Computed values

Formula  Symmetry  Case  Method  Cell parameter a [Å]  Lattice parameter b [Å]  Length of lattice vector c [Å]  Mean dopant-site bond length (CN = 12) [Å]  ΔV_atom/V_atom [%]
NbPt2  Immm  Cd substituting for Nb, 1 in 9  DFT-r2SCAN  2.835  3.941  8.548  2.844  0.602